DFT (r2SCAN) predicts that an In atom (neighbours O at 2.00, 2.04, 2.10 and 2.14 Å; nearest metal Ga at 3.25 Å; 2.12 Å from the defect) at an O vacancy (charge +2; the missing O was bonded to 3 In and 1 Ga; nearest metals In at 2.1 Å, In at 2.2 Å, In at 2.6 Å, Ga at 2.6 Å and In at 3.6 Å) in a-InGaO (In:Ga = 3:1) (remark: such values missed their lab check, which had only other elements; a learned potential made the glass) has a C_Q(¹¹⁵In) of -311 MHz and a quadrupolar asymmetry of 0.49.
r2SCAN with semicore states gives an O atom (bonded to 1 Ga and 3 Zn at 1.91 to 2.08 Å) in amorphous In-Ga-Zn oxide (In:Ga:Zn = 1:2:1) (defect-free, quenched sample 5) (remark: such values missed their lab check; a learned potential made the glass) a ¹⁷O quadrupolar coupling constant C_Q of 1.34 MHz.